RPBE on rescaled r2SCAN geometries predicts that a freestanding [10-10]-oriented nanowire, 0.77 nm in diameter, of Re in P6_3/mmc, no. 194 (15 atoms per unit cell, T = 300 K, transport along the wire axis) (remark: not checked against measurements) has a ballistic conductance of 3.49 G₀, a ballistic conductance per cross-sectional area of 0.576 ×10¹⁵ S/m², a ratio to the bulk's ballistic conductance per area of 0.523 and a ratio to the bulk's conductivity (at the same constant relaxation time) of 0.242. PBEsol on rescaled r2SCAN geometries gives a free-standing 0.45 nm diameter [001] nanowire of TiSi2 in Cmcm (4 atoms per repeat, as TiSi3, 300 K, current along the wire) (remark: not checked against measurements; partly reconstructed from the ideal cut) a ballistic conductance (Fermi level shifted by -0.2 eV) of 2.17 G₀, a ballistic conductance (Fermi level shifted by -0.1 eV) of 2.44 G₀, a ballistic conductance (Fermi level shifted by +0.1 eV) of 1.94 G₀ and a ballistic conductance (Fermi level shifted by +0.2 eV) of 2.53 G₀. PBEsol + non-self-consistent spin-orbit coupling on rescaled r2SCAN geometries predicts that a freestanding [100]-oriented nanowire, 0.87 nm in diameter, of Ru2Si in Pnma, no. 62 (periodic Ru16Si8 cell of 24 atoms, current parallel to the wire, at 300 K) (remark: not checked against measurements; partly reconstructed from the ideal cut) has a ballistic conductance (Fermi level shifted by -0.2 eV) of 3.04 G₀, a ballistic conductance (Fermi level shifted by -0.1 eV) of 2.61 G₀, a ballistic conductance (Fermi level shifted by +0.1 eV) of 3.17 G₀ and a ballistic conductance (Fermi level shifted by +0.2 eV) of 3.60 G₀. RPBE on rescaled r2SCAN geometries predicts that a freestanding [100]-oriented nanowire, 0.63 nm in diameter, of Pt2Si in I4/mmm, no. 139 (periodic Pt5Si3 cell of 8 atoms, current parallel to the wire, at 300 K) (remark: not checked against measurements; partly reconstructed from the ideal cut) has a ballistic conductance (Fermi level shifted by -0.2 eV) of 3.27 G₀, a ballistic conductance (Fermi level shifted by -0.1 eV) of 3.44 G₀, a ballistic conductance (Fermi level shifted by +0.1 eV) of 1.94 G₀ and a ballistic conductance (Fermi level shifted by +0.2 eV) of 2.00 G₀. GGA-PBEsol gives a freestanding [100]-oriented nanowire, 1 nm in diameter, of Ni in Fm-3m, no. 225 (26 atoms per unit cell, T = 300 K, transport along the wire axis) (remark: not checked against measurements; a lower magnetic state may have been missed) a ballistic conductance (Fermi level shifted by -0.2 eV) of 12.0 G₀, a ballistic conductance (Fermi level shifted by -0.1 eV) of 11.7 G₀, a ballistic conductance (Fermi level shifted by +0.1 eV) of 12.0 G₀ and a ballistic conductance (Fermi level shifted by +0.2 eV) of 11.9 G₀. r²SCAN gives a freestanding [100]-oriented nanowire, 0.47 nm in diameter, of Al3Hf in I4/mmm, no. 139 (D022, Al3Hf per repeat unit (4 atoms), T = 300 K, conduction along the nanowire axis) (remark: not checked against measurements; magnetic here, unlike the bulk, perhaps spuriously; functionals differ widely on its moments; another spin state competes) a ballistic conductance of 1.01 G₀, a ballistic conductance per cross-sectional area of 0.452 ×10¹⁵ S/m², a ratio to the bulk's ballistic conductance per area of 0.868, a ratio to the bulk's conductivity (at the same constant relaxation time) of 0.454 and a share of the ballistic conductance in the majority spin channel of 15 %. RPBE on rescaled r2SCAN geometries predicts that a freestanding [100]-oriented nanowire, 2.44 nm in diameter, of IrAl in Pm-3m, no. 221 (periodic Al52Ir52 cell of 104 atoms, current parallel to the wire, at 300 K) (remark: not checked against measurements) has a ballistic conductance of 30.4 G₀, a ballistic conductance per cross-sectional area of 0.493 ×10¹⁵ S/m², a ratio to the bulk's ballistic conductance per area of 1.43 and a ratio to the bulk's conductivity (at the same constant relaxation time) of 1.08. PBEsol on rescaled r2SCAN geometries gives a freestanding [110]-oriented nanowire, 0.96 nm in diameter, of Al3Zr in I4/mmm, no. 139 (D0₂₃ structure, 24 atoms per repeat unit, composition Al18Zr6, 300 K, current along the wire axis) (remark: not checked against measurements; functionals differ widely on its moments) a ballistic conductance of 3.54 G₀, a ballistic conductance per cross-sectional area of 0.377 ×10¹⁵ S/m², a ratio to the bulk's ballistic conductance per area of 0.868 and a ratio to the bulk's conductivity (at the same constant relaxation time) of 0.266. PBEsol + non-self-consistent spin-orbit coupling on rescaled r2SCAN geometries gives a free-standing 0.81 nm diameter [0001] nanowire of Pt2Al3 in P-3m1 (17 atoms per repeat, as Al10Pt7, 300 K, current along the wire) (remark: not checked against measurements) a ballistic conductance (Fermi level shifted by -0.2 eV) of 3.20 G₀, a ballistic conductance (Fermi level shifted by -0.1 eV) of 3.06 G₀, a ballistic conductance (Fermi level shifted by +0.1 eV) of 3.97 G₀ and a ballistic conductance (Fermi level shifted by +0.2 eV) of 4.15 G₀. RPBE on rescaled r2SCAN geometries predicts that a free-standing 0.66 nm diameter [2-1-10] nanowire of Ni2Al3 in P-3m1 (10 atoms per repeat, as Al6Ni4, 300 K, current along the wire) (remark: not checked against measurements) has a ballistic conductance of 4.11 G₀, a ballistic conductance per cross-sectional area of 0.914 ×10¹⁵ S/m², a ratio to the bulk's ballistic conductance per area of 1.59 and a ratio to the bulk's conductivity (at the same constant relaxation time) of 0.979. r2SCAN on rescaled PBEsol geometries gives a freestanding [111]-oriented nanowire, 0.83 nm in diameter, of Co in Fm-3m, no. 225 (31 atoms per unit cell, T = 300 K, transport along the wire axis) (remark: not checked against measurements; a lower magnetic state may have been missed) a ballistic conductance of 3.74 G₀, a ballistic conductance per cross-sectional area of 0.524 ×10¹⁵ S/m², a ratio to the bulk's ballistic conductance per area of 0.426, a ratio to the bulk's conductivity (at the same constant relaxation time) of 0.252 and a share of the ballistic conductance in the majority spin channel of 51 %. RPBE on rescaled r2SCAN geometries predicts that a freestanding [100]-oriented nanowire, 0.63 nm in diameter, of Ru2Al3 in I4/mmm, no. 139 (periodic Al4Ru3 cell of 7 atoms, current parallel to the wire, at 300 K) (remark: not checked against measurements; its moments gain little, and may vanish with more k-points) has a ballistic conductance (Fermi level shifted by -0.2 eV) of 6.57 G₀, a ballistic conductance (Fermi level shifted by -0.1 eV) of 5.21 G₀, a ballistic conductance (Fermi level shifted by +0.1 eV) of 3.11 G₀ and a ballistic conductance (Fermi level shifted by +0.2 eV) of 3.00 G₀. RPBE on rescaled r2SCAN geometries predicts that a freestanding [100]-oriented nanowire, 0.44 nm in diameter, of HfN in Fm-3m, no. 225 (periodic Hf3N3 cell of 6 atoms, current parallel to the wire, at 300 K) (remark: not checked against measurements; run without spin, though it may be magnetic) has a ballistic conductance of 1.40 G₀, a ballistic conductance per cross-sectional area of 0.696 ×10¹⁵ S/m², a ratio to the bulk's ballistic conductance per area of 0.668 and a ratio to the bulk's conductivity (at the same constant relaxation time) of 0.306. PBEsol on rescaled r2SCAN geometries predicts that a freestanding [100]-oriented nanowire, 0.56 nm in diameter, of Mo3Al in Pm-3n, no. 223 (periodic Al2Mo6 cell of 8 atoms, current parallel to the wire, at 300 K) (remark: not checked against measurements) has a ballistic conductance of 4.08 G₀, a ballistic conductance per cross-sectional area of 1.30 ×10¹⁵ S/m², a ratio to the bulk's ballistic conductance per area of 2.34 and a ratio to the bulk's conductivity (at the same constant relaxation time) of 3.21. RPBE on rescaled r2SCAN geometries gives a free-standing 0.87 nm diameter [010] nanowire of PdSi in Pnma (14 atoms per repeat, as Pd7Si7, 300 K, current along the wire) (remark: not checked against measurements) a ballistic conductance of 3.55 G₀, a ballistic conductance per cross-sectional area of 0.447 ×10¹⁵ S/m², a ratio to the bulk's ballistic conductance per area of 0.921 and a ratio to the bulk's conductivity (at the same constant relaxation time) of 0.504. r²SCAN predicts that a freestanding [0001]-oriented nanowire, 0.79 nm in diameter, of Ti in P6_3/mmc, no. 194 (13 atoms per unit cell, T = 300 K, transport along the wire axis) (remark: not checked against measurements; partly reconstructed from the ideal cut; a lower magnetic state may have been missed; magnetic here, unlike the bulk, perhaps spuriously) has a ballistic conductance of 2.03 G₀, a ballistic conductance per cross-sectional area of 0.324 ×10¹⁵ S/m², a ratio to the bulk's ballistic conductance per area of 0.473, a ratio to the bulk's conductivity (at the same constant relaxation time) of 0.329 and a share of the ballistic conductance in the majority spin channel of 55 %.